{"compound": "α-cristobalite SiO2(101) with 4.9 single silanols per nm²", "system": "reaction Y-O-H* + AlMe3 → Y-O-AlMe2* + CH4 (next cycle's ligand exchange; following O-H* + YCp3 → O-Y(C5H5)2* + CpH and then O-Y(C5H5)2* + H2O → O-Y(C5H5)(OH)* + CpH and then O-Y(C5H5)(OH)* + H2O → O-Y(OH)2* + CpH; the grafted Y is bonded to three O and one OH of the surface), 1.63 nm² cell", "method": "transition-state theory on r²SCAN+rVV10", "remark": "this method missed its lab check on barriers; a surface group had already gained or lost an atom, unlike in the equation; the starting fragment isn't quite the equation's", "log10(k/s⁻¹) from the adsorbed state at 100 °C": -1.6, "log10(k/s⁻¹) from the adsorbed state at 200 °C": 1.5, "log10(k/s⁻¹) from the adsorbed state at 300 °C": 3.5, "log10(k/s⁻¹) from the adsorbed state at 400 °C": 4.9}